Simulation summary

SrIrZn2 (R3m) (-3% biaxial strain in the (0001) plane) was studied in SevenNet-l3i5 (machine-learned potential), where its average volume per atom equals 21.9 Å3/atom.

RbO (#64) was studied in DFT-LDA, where its average volume per atom equals 20.5 Å3/atom.

Ti3Mo3N4 (P4mm) was studied in HSE06 hybrid DFT, where its average volume per atom equals 10.8 Å3/atom.

Within GGA-PBEsol, Cu₄ScMg (#216) is found to have an average volume per atom of 14.1 Å3/atom.